DFT results

Formula, Method, "ETS − EIS, with the reactants adsorbed separately as the initial state [eV]"
Langmuir–Hinshelwood step cyclo[CCH(O)CH2CH2CHCH](a) + O(a) → cyclo[CCH(O)CH2CHCHCH](a) + OH(a) over Ru(10-11), RPBE//rev-vdW-DF2, 1.37
the reaction Mo(CH2CHCH2)Cp(CO)2* + O* → Mo(CH2CCH2)Cp(CO)2* + OH* on Mo(111), RPBE//rev-vdW-DF2, 0.74